In2Ga2NSb3 (P3m1, #156) | DFT (r2SCAN) | volume: 26.7 Å³/atom
MgCd2HgSeTe3 (Cm, #8) | DFT (PBEsol) | volume: 32.5 Å³/atom
K2NaN9 (C2/m) | vdW-DF3-opt2 | volume: 17.3 Å³/atom
Hf3TaC4 (P4/mmm, #123) | MS1 | volume: 12.0 Å³/atom
Ca2Ag3Au3Ga4 (Imm2) | DFT (PBEsol) | volume: 19.0 Å³/atom
IrNiCuAl (F-43m, #216) | WC | volume: 12.4 Å³/atom
TaNb5Ir2 (I4/mmm, #139) | hybrid DFT (HSE06) | volume: 16.9 Å³/atom
AgCuIn2Se4 (I-42m, #121) | DFT (PBEsol) | volume: 25.6 Å³/atom
Ti3SO5 (P31m, #157) | SCAN+rVV10 | volume: 14.2 Å³/atom
HfMn2Pt9 (P-3m1) | hybrid DFT (HSE06) (remark: doubtful) | volume: 15.4 Å³/atom
Ba3SrSn2S8 (C2, #5) | MS0 | volume: 30.2 Å³/atom
BaMg2Ag3 (P6/mmm, #191) | PET-OMat-S (machine-learned potential) | volume: 24.6 Å³/atom
Li2MgHgF6 (R3, #146) | PET-MAD-S 1.6 (machine-learned potential) | volume: 11.0 Å³/atom
InGa2As3 (C222, #21) | DFT (r2SCAN) | volume: 24.6 Å³/atom
Mg2YPd3 (P4/mmm, #123) | OFR2 | volume: 17.4 Å³/atom
PtBr2ClI (C2/m, #12) | r²SCAN+D3(BJ) | volume: 27.1 Å³/atom
YRhAgZn (F-43m) | hybrid DFT (HSE06) | volume: 18.2 Å³/atom
ZrTiSi4 (C2/m, #12) | PET-OMAD-S (machine-learned potential) | volume: 15.1 Å³/atom
NbVPt8 (Cmmm, #65) | hybrid DFT (HSE06) | volume: 15.1 Å³/atom
WSTe (R3m, #160), -1% (0001) biaxial strain | r²SCAN+D3(BJ) | volume: 21.1 Å³/atom
HfSe3 (P21/m, #11), -1.5% (001) biaxial strain | HSE06+D3(BJ) | volume: 21.5 Å³/atom
MgZrTeO6 (P312, #149), +3% (11-20) biaxial strain | PET-MAD-S 1.6+D3(BJ) (machine-learned potential) | volume: 12.4 Å³/atom
GeSiC (P-3m1, #164) | DFT (PBEsol) | volume: 14.5 Å³/atom
TiGeO4 (Cmmm, #65), under uniaxial strain of -1.5% in the [001] direction | BLYP | volume: 10.7 Å³/atom